RPA, on RPBE's structures predicts that the (001) surface of V4Si5As3 (space group P4mm) (sites: 1) has a ΔE_H* (RPA) of -0.29 eV.
RPA, on RPBE's structures predicts that the BaPd₂Cd₂(112) surface (space group #139) (sites: 1) has a ΔE_H* (RPA) of -0.37 eV.
RPA, on RPBE's structures predicts that the Ti₄C₃N(100) surface (space group #221) (sites: 1) has a ΔE_H* (RPA) of -0.11 eV.
RPA, on RPBE's structures gives the PrPtSb(0001) surface (space group #186) (sites: 1) a ΔE_H* (RPA) of -0.55 eV.
RPA, on RPBE's structures predicts that the MgHfPd₂Cd(100) surface (space group #12) (sites: 2) has a ΔE_H* (RPA) of -0.21 eV.
RPA, on RPBE's structures predicts that the YPtAs(101̄1) surface (space group #187) (sites: 1) has a ΔE_H* (RPA) of -0.64 eV.
RPA, on RPBE's structures predicts that the B2 RhGa(110) surface (space group #221) (sites: 1) has a ΔE_H* (RPA) of -0.19 eV.
RPA, on RPBE's structures gives the (111) surface of YAgSn2 (space group P4/mmm) (sites: 1) a ΔE_H* (RPA) of 0.07 eV, a CO adsorption energy E_ads calculated within the random-phase approximation (RPA) of -0.68 eV and a RPA relative adsorption energy Ead(H) − Ead(CO) of 0.75 eV.
RPA, on RPBE's structures predicts that the Mn₂FeAl(001) surface (space group #44) (sites: 1) has a ΔE_H* (RPA) of -0.38 eV, a ΔE_N* (RPA) of -1.18 eV and an E_ads(H) − E_ads(N) (RPA) of 0.79 eV.
RPA, on RPBE's structures gives the NiIrGe₂(010) surface (space group #14) a ΔE_H* (RPA) of -0.30 eV.
RPA, on RPBE's structures gives the NiIrSb₂(101̄0) surface (space group #164) (sites: 1) a ΔE_H* (RPA) of -0.41 eV.
RPA, on RPBE's structures gives the Ta₃Ir₄Ga(001) surface (space group #10) (sites: 1) a ΔE_H* (RPA) of -0.38 eV.
RPA, on RPBE's structures gives the Nb₂SnB₃(010) surface (space group #65) (sites: 1) a ΔE_H* (RPA) of 0.16 eV.
RPA, on RPBE's structures predicts that the (010) surface of Pt3Ga2Si4 (space group Pmmn) has a ΔE_H* (RPA) of -0.42 eV, a CO adsorption energy E_ads calculated within the random-phase approximation (RPA) of -0.53 eV and a RPA relative adsorption energy Ead(H) − Ead(CO) of 0.10 eV.
RPA, on RPBE's structures gives the PdCu₂Zn(111) surface (space group #123) (sites: 1) a ΔE_H* (RPA) of -0.41 eV.
RPA, on RPBE's structures gives the PtIn(101̄0) surface (space group #194) (sites: 2) a ΔE_H* (RPA) of -0.39 eV, a CO adsorption energy E_ads calculated within the random-phase approximation (RPA) of -0.84 eV and a RPA relative adsorption energy Ead(H) − Ead(CO) of 0.44 eV.
RPA, on RPBE's structures gives the IrAuGa(001) surface (space group #99) (sites: 1) a ΔE_H* (RPA) of 0.06 eV.
RPA, on RPBE's structures predicts that the (11-21) surface of LaPd2Ga3 (space group P6/mmm) (sites: 1) has a ΔE_H* (RPA) of -0.26 eV.
RPA, on RPBE's structures predicts that the Pt₂BiSb(001) surface (space group #59) (sites: 1) has a ΔE_H* (RPA) of -0.12 eV.
RPA, on RPBE's structures predicts that the PtGaSi(111) surface (space group #216) (sites: 2) has a ΔE_H* (RPA) of -0.35 eV, a CO adsorption energy E_ads calculated within the random-phase approximation (RPA) of -0.18 eV and a RPA relative adsorption energy Ead(H) − Ead(CO) of -0.17 eV.
RPA, on RPBE's structures predicts that the (111) surface of Ir2TaGa (space group P4/mmm) (sites: 1) has a ΔE_H* (RPA) of -0.48 eV.
RPA, on RPBE's structures predicts that the MgRuSi(001) surface (space group #129) (sites: 1) has a ΔE_H* (RPA) of -0.38 eV, a CO adsorption energy E_ads calculated within the random-phase approximation (RPA) of -0.48 eV and a RPA relative adsorption energy Ead(H) − Ead(CO) of 0.10 eV.
RPA, on RPBE's structures predicts that the NiIn₃(001) surface (space group #136) (sites: 1) (remark: relaxed again to a volume 8% larger than its try's) has a ΔE_H* (RPA) of 0.09 eV.